DFT results

[r2SCAN] CaPb2O5 (C2/c): formation energy = -1.51 eV/atom
[r2SCAN] Ag2ZnSiSe2Te2 (C2), +2% uniaxial strain along [100], other dimensions held: energy relative to the unstrained cell = 2.316 meV/atom, uniaxial stress, positive in tension = 1.429 GPa